Simulation summary

Mn4CSe2 [No. 98] | r²SCAN | highest magnetic moment on any atom 3.62 Bohr magnetons | spontaneous magnetization 0.00 T | FM stabilisation energy against the most favourable competing order -249 meV per magnetic atom
KMo2Cl7 [No. 5] | r²SCAN | highest magnetic moment on any atom 1.70 Bohr magnetons | spontaneous magnetization 0.00 T
Co2Sc3F15 [P2/m] | r²SCAN+U | highest magnetic moment on any atom 3.15 Bohr magnetons | spontaneous magnetization 0.00 T | FM stabilisation energy against the most favourable competing order -68 meV per magnetic atom
Fe(BF4)F [No. 85] | r²SCAN+U | highest magnetic moment on any atom 3.40 Bohr magnetons | spontaneous magnetization 0.00 T | FM stabilisation energy against the most favourable competing order -19.6 meV per magnetic atom